Calculated properties

- cubic Co3CrS4 (space group P-43m, #215): rSCAN (remark: doubtful: the average over energy may be far from the value at the Fermi level itself, and can even change the other way) near-Fermi-level density of states (DOS, window half-width ≈ 0.2 eV) 0.817 states/eV per atom
- orthorhombic Fe3InPt4 (space group Pmmm, #47): HISS near-Fermi-level density of states (DOS, window half-width ≈ 0.2 eV) 0.278 states/eV per atom, spin polarization ratio near the Fermi energy -27.36 %, maximum spin magnetic moment on a single atom 3.497 Bohr magnetons
- tetragonal Cu2Ni5Ti (space group I4/mmm, #139), -1.6% biaxial strain in the (001) plane: HSE06 hybrid DFT near-Fermi-level density of states (DOS, window half-width ≈ 0.2 eV) 0.284 states/eV per atom, E_strain 3.194 meV atom⁻¹, average in-plane stress (σ_xx + σ_yy)/2 (tensile > 0) -2.920 GPa
- LaFeIrSn2 (space group I-4m2): vdW-DF-cx (remark: not the ground state) near-Fermi-level density of states (DOS, window half-width ≈ 0.2 eV) 1.272 states/eV per atom, spin polarization ratio near the Fermi energy -37.06 %, maximum spin magnetic moment on a single atom 2.338 Bohr magnetons
- monoclinic MoReSe6Ti (space group Cm, #8), -2.4% biaxial strain in the (010) plane: rev-vdW-DF2 near-Fermi-level density of states (DOS, window half-width ≈ 0.2 eV) 0.270 states/eV per atom, E_strain 8.955 meV atom⁻¹, average in-plane stress (σ_xx + σ_yy)/2 (tensile > 0) -2.934 GPa
- tetragonal Pt6ReZn (space group P4/mmm, #123): DFT-LDA near-Fermi-level density of states (DOS, window half-width ≈ 0.2 eV) 0.796 states/eV per atom
- tetragonal MoNb7 (space group P4/mmm, #123), +1.5% biaxial strain in the (110) plane: MS-B86bl near-Fermi-level density of states (DOS, window half-width ≈ 0.2 eV) 1.305 states/eV per atom
- tetragonal HgIn2Pt3 (space group P4/mmm, #123): BEEF-vdW (remark: doubtful: it relaxed to a cell whose proportions differ from the given one's by over 8%) near-Fermi-level density of states (DOS, window half-width ≈ 0.2 eV) 0.451 states/eV per atom
- tetragonal Al2LaSi2 (space group P4/mmm, #123): vdW-DF2 (remark: doubtful) near-Fermi-level density of states (DOS, window half-width ≈ 0.2 eV) 0.447 states/eV per atom
- orthorhombic CoNiPtSi3 (space group Pmm2, #25), -1.2% uniaxial strain along [100]: DFT (PBEsol) near-Fermi-level density of states (DOS, window half-width ≈ 0.2 eV) 0.543 states/eV per atom, E_strain 0.262 meV atom⁻¹, uniaxial stress (+ tensile, − compressive) -0.585 GPa
- MoFeIr2 (space group P4/mmm): r²SCAN+SOC near-Fermi-level density of states (DOS, window half-width ≈ 0.2 eV) 0.656 states/eV per atom, mean Fermi speed 4.103 10⁵ m/s
- tetragonal In3PtZr4 (space group P4/mmm, #123): rVV10 near-Fermi-level density of states (DOS, window half-width ≈ 0.2 eV) 0.730 states/eV per atom
- orthorhombic HgPb2S4Sn (space group Cmmm, #65): TASK near-Fermi-level density of states (DOS, window half-width ≈ 0.2 eV) 0.121 states/eV per atom
- orthorhombic PbSi3 (space group Pmmn, #59): DFT (PBEsol) near-Fermi-level density of states (DOS, window half-width ≈ 0.2 eV) 0.056 states/eV per atom
- tetragonal NiTiZn5 (space group P4/mmm, #123): r2SCAN meta-GGA near-Fermi-level density of states (DOS, window half-width ≈ 0.2 eV) 0.431 states/eV per atom
- tetragonal Cr4HfZn3 (space group P4/mmm, #123), on the lattice of HfCr4Al3: DFT (PBEsol) near-Fermi-level density of states (DOS, window half-width ≈ 0.2 eV) 0.925 states/eV per atom, spin polarization ratio near the Fermi energy -15.37 %, Hill shear modulus 67.28 GPa, Hill-averaged Young's modulus 169.3 GPa, single-crystal elastic constant C11 180.8 GPa, single-crystal elastic constant C12 97.59 GPa